Compound	Space group	Theory	Quadrupole coupling size (In) [MHz]	Highest NQR line (In) [MHz]	Field gradient Vzz (B) [×10²¹ V/m²]	Field gradient's asymmetry (B)	Quadrupole coupling size (B) [MHz]	Highest NQR line (B) [MHz]
NaIn(BF4)2	P-3	r²SCAN	5.06	0.843	0.051	0.00	0.050	0.025